{"formula": "amorphous InGaZnO4 of low density (5.53 g/cm³)", "case": "O atom (of a hydroxyl; neighbours Ga at 1.89 Å (which has 4 O), In at 2.16 Å (6 O); H at 1.010 Å; 1.01 Å from the defect) at interstitial H (charge -1; as a hydroxyl; nearest metals Ga at 2.3 Å, Zn at 2.6 Å, In at 2.8 Å, In at 2.8 Å and Zn at 2.9 Å)", "xc": "LAK ΔSCF on r2SCAN geometries", "remark": "a learned potential made the glass; it may ionize in a larger cell; metals trap two of the electrons, and in HSE06 such forms are almost never as stable as charge +1; includes a lasting rearrangement of the glass; without the cell's charged background, about 0.2 eV higher per unit of positive charge", "EB(O 1s) − ⟨EB(O 1s, defect-free film)⟩ [eV]": 1.38}